DFT results

- aminated monoclinic HfO₂(001) (3.8 bridging NH₂/nm², 3.8 bridging OH/nm²) after adsorption of 7.6 HCl/nm², reaction HCl(g) → HCl(surface, split or whole), 1.05 nm² cell: rev-vdW-DF2//r2SCAN+rVV10 (remark: not checked against measurements; a rebuilt layer, which a real surface needn't reach; the starting surface has a lower form) average reaction energy from zero to this coverage -1.29 eV, avg. reaction energy, initial coverage 5.7 nm⁻², final coverage as stated -1.15 eV
- bare RuAl (110) substrate, surface Ru atom (bonded to H, 6 Al and 4 Ru; level with the adsorbate-free surface's top heavy atom) beside reacted RuCp2 (split into C10H9Ru (on Al and Ru) and H (on Ru)), coverage 1.00 per nm²: PBEsol ΔSCF on r2SCAN+rVV10 geometries (remark: its lab check passed, but had no case like this; its calibration, in a metal, may not carry over; other products may be lower) ruthenium 3d5/2 electron binding energy below the Fermi level after calibration against a single experimental peak 278.61 eV
- gas-phase reaction ZnMe(NMe2) → Zn(NMe2) + Me: r2SCAN-D4//PBE0-D3(BJ) (remark: the same calculation in ωB97M-V missed its lab check) bond dissociation enthalpy (BDE) at 298 K 292.0 kJ/mol
- single oxygen vacancy with an added NH unit near the amorphous SiO₂/amorphous InGaZnO₄ heterointerface, 1.3 Å into the amorphous InGaZnO4 from interface 1: HISS (remark: one site in one model; the passivant doesn't stay bonded at the defect; includes a wider rearrangement of the stack; an unsure charge correction; the same calculation in HSE06 missed its lab check) +4/+3 CTL referenced to the VBM of amorphous InGaZnO₄ 1.07 eV